Computed values

## ordered InP$_{0.75}$As$_{0.25}$ in I2$_{1}$2$_{1}$2$_{1}$, Ge$_{As}$, on 1 of 4 sublattice sites
DFT (r2SCAN) results
unit cell dimension a: 5.934 angstrom
unit cell dimension b: 5.938 angstrom
c-axis length: 24.02 angstrom
⟨d$_{NN}$⟩ (dopant site, 4-fold coordination): 2.612 angstrom
volumetric strain based on volume per atom: 0.124 %

## Zn$_{6}$SSe$_{5}$ in Pmm2, As$_{Se}$ (site 2 of 3), on 1 of 10 sublattice sites
DFT (r2SCAN) results
unit cell dimension a: 3.946 angstrom
unit cell dimension b: 11.97 angstrom
c-axis length: 5.625 angstrom
⟨d$_{NN}$⟩ (dopant site, 4-fold coordination): 2.403 angstrom
volumetric strain based on volume per atom: -0.185 %

## YGaO3 in C2/c, S substituting for O (site 1 of 3), 1 in 24
hybrid DFT (HSE06) results
unit cell dimension a: 10.32 angstrom
unit cell dimension b: 9.618 angstrom
c-axis length: 5.651 angstrom
average distance from the impurity site to its closest neighbour: 2.151 angstrom
volumetric strain based on volume per atom: 2.954 %

## CoPdZnO$_{4}$ in Imma
DFT (r2SCAN) results
unit cell dimension a: 5.754 angstrom
unit cell dimension b: 5.835 angstrom
c-axis length: 8.723 angstrom

## V$_{3}$B$_{4}$ in C2/m
DFT (r2SCAN) results
unit cell dimension a: 4.238 angstrom
unit cell dimension b: 13.16 angstrom
c-axis length: 2.967 angstrom
density: 5.514 g/cc
avg. NN distance r$_{NN}$: 1.951 angstrom
avg. distance from V to its 7 NNs: 2.249 angstrom
experiment: V3B4 (Immm): density 5.5 g/cm³ (given as specific gravity)

## zinc-blende gallium antimonide in F$\bar{4}$3m, vanadium incorporated on the Ga sublattice, on 1 of 16 sublattice sites
DFT (r2SCAN) results
unit cell dimension a: 6.142 angstrom
⟨d$_{NN}$⟩ (dopant site, 4-fold coordination): 2.674 angstrom
volumetric strain based on volume per atom: 0.360 %

## Sc$_{4}$In$_{3}$AlN$_{8}$ in Pmm2
DFT (r2SCAN) results
unit cell dimension a: 3.189 angstrom
unit cell dimension b: 6.407 angstrom
c-axis length: 9.005 angstrom

## TiVMoCo in P4mm, Cu$_{Co}$, on 1 of 8 sublattice sites
DFT (r2SCAN) results
unit cell dimension a: 3.040 angstrom
c-axis length: 5.954 angstrom
⟨d$_{NN}$⟩ (dopant site, 14-fold coordination): 2.806 angstrom
volumetric strain based on volume per atom: 0.502 %

## VSn$_{3}$S$_{4}$Se$_{4}$ in P2/m, Sb$_{S}$ (next to 3 Sn), on 1 of 8 sublattice sites
r²SCAN+D3(BJ) results
unit cell dimension a: 6.377 angstrom
unit cell dimension b: 3.780 angstrom
c-axis length: 12.11 angstrom
⟨d$_{NN}$⟩ (dopant site, 3-fold coordination): 2.806 angstrom
volumetric strain based on volume per atom: 3.213 %

## SrAu$_{2}$Sn$_{2}$ in P2$_{1}$/m
DFT (r2SCAN) results
unit cell dimension a: 4.752 angstrom
unit cell dimension b: 4.670 angstrom
c-axis length: 11.36 angstrom
density: 9.480 g/cc
avg. NN distance r$_{NN}$: 2.870 angstrom
angle β between the conventional lattice vectors a and c: 91.60 deg

## InGa6P7 in R3m, Pb substituting for Ga (site 1 of 6), 1 in 18
DFT (r2SCAN) results
unit cell dimension a: 3.927 angstrom
c-axis length: 67.55 angstrom
⟨d$_{NN}$⟩ (dopant site, 4-fold coordination): 2.667 angstrom
volumetric strain based on volume per atom: 2.289 %

## Zr$_{6}$N in C2/m, As$_{N}$, on 1 of 4 sublattice sites
DFT (r2SCAN) results
unit cell dimension a: 5.708 angstrom
unit cell dimension b: 9.922 angstrom
c-axis length: 5.317 angstrom
⟨d$_{NN}$⟩ (dopant site, 6-fold coordination): 2.542 angstrom
volumetric strain based on volume per atom: 3.866 %